compound	case	functional	remark	result
coherently strained Pt on Rh(111)	3 ML film	r2SCAN+rVV10	the slab's magnetism may be an artefact	surface work function 5.93 eV; d_min(first layer–Rh_sub) 2.75 Å; Bader atomic charge averaged over the first layer -0.08 e; unsigned Hirshfeld spin moment per atom in the outermost layer 0.00 μ_B; d-band center of the topmost atomic layer (EF = 0) -2.47 eV
glassy InGaZnO4	In atom (bonded to 5 O at 2.04 to 2.41 Å), melt-quench model no. 2, without defects	LAK on r2SCAN geometries	such values missed their lab check, which had only other elements; a learned potential made the glass; the sign means little, as η is near 1	C_Q(¹¹⁵In) -200 MHz
the gas-phase dissociative ionization e⁻ + GeCl2(OH2) → GeCl(OH2)⁺ + Cl + 2 e⁻	-	ωB97M-V//ωB97X-D3(BJ)	not checked against measurements	thermodynamic threshold energy at 0 K 10.57 eV
the reaction Rh(cod)(Cp)* → Rh(cyclo[CCHCHCHCH])(cod)* + H* on Rh(111) precovered with 3.8 NH per nm²	1.57 nm² cell, cod: 1,5-cyclooctadiene	harmonic transition-state theory on rev-vdW-DF2	this method missed its lab check on clean surfaces' barriers; may be too fast, as any rise to the separated fragments isn't counted	log10 of the rate constant of the forward reaction in s⁻¹ at 200 °C 12.0; log10 of the rate constant of the forward reaction in s⁻¹ at 300 °C 12.2; log10 of the rate constant of the forward reaction in s⁻¹ at 400 °C 12.3